DFT results

Compound; Symmetry; System; Method; Remark; Result
ordered LuCl₁.₅I₁.₅; P-6; -; LDA; -; "average high-frequency dielectric constant 4.574; static refractive index n(0) averaged over directions 2.139"
Mg₄O₄SSr; C2/m; -; GGA-PBEsol; -; "average high-frequency dielectric constant 4.008; static refractive index n(0) averaged over directions 2.002"
ordered ZnS₀.₅Se₀.₅; P-4m2; +2.4% biaxial strain in the (001) plane; r²SCAN; -; "average high-frequency dielectric constant 5.947; static refractive index n(0) averaged over directions 2.439; double refraction (n_e − n_o) -0.045"
BrH₄ILi₂O₂; Pmm2; -; r2SCAN+D3(BJ)-ATM; -; "average high-frequency dielectric constant 3.017; static refractive index n(0) averaged over directions 1.737"
ordered AlP₀.₅Sb₀.₅; Pmc2₁; +2.4% uniaxial strain along [001], other dimensions held; r²SCAN; doubtful; "average high-frequency dielectric constant 9.074; static refractive index n(0) averaged over directions 3.012"
CdCl₆RbY; P312; -; GGA-PBEsol; -; "average high-frequency dielectric constant 2.753; static refractive index n(0) averaged over directions 1.659; double refraction (n_e − n_o) -0.110"
GeO₈Zr₃; P-43m; -; AK13; -; "average high-frequency dielectric constant 4.864; static refractive index n(0) averaged over directions 2.205; double refraction (n_e − n_o) 0.000"
Cl₅In₃Na₂; C2/m; -; r²SCAN; -; "average high-frequency dielectric constant 4.295; static refractive index n(0) averaged over directions 2.072"
NaCaLaBr6; P3; on the lattice of NaSrLaBr6; GAM; -; "average high-frequency dielectric constant 4.169; static refractive index n(0) averaged over directions 2.042; double refraction (n_e − n_o) 0.062"
Br₂Cs₄FH; P2/m; -; EV93; -; "average high-frequency dielectric constant 2.530; static refractive index n(0) averaged over directions 1.591"
O₂RaSr; R-3m; -; r2SCAN+D3(BJ); -; "average high-frequency dielectric constant 3.811; static refractive index n(0) averaged over directions 1.952; double refraction (n_e − n_o) -0.006"
B₂NP; I-42d; -; EV93; -; "average high-frequency dielectric constant 7.640; static refractive index n(0) averaged over directions 2.764; double refraction (n_e − n_o) -0.002"